Simulation summary

With DFT-PBEsol, we obtain for W2MoPt in R-3m a volume of 16 Å³/atom.

Calculations on InAg2RhLa4 in R-3m (biaxially strained by +3% in the (0001) plane) with PET-OMAD-S (machine-learned potential) yield a volume of 27 Å³/atom.